| formula | method | remark | segregation energy from the W lattice interior, most stable bulk site as reference (negative = stable segregation) [eV] |
|---|---|---|---|
| intergranular diffusion of nitrogen along the Σ3(112)[11̄0] symmetrical tilt boundary of bcc tungsten | RPBE | the same calculation in r2SCAN missed its lab check | -1.68 |